{"compound": "BeCuGaSe3", "space_group": "#8", "system": "Cm order with 57% unlike pairs", "method": "r2SCAN", "energy relative to the Cm order with 71% unlike pairs [meV/atom]": 33.91}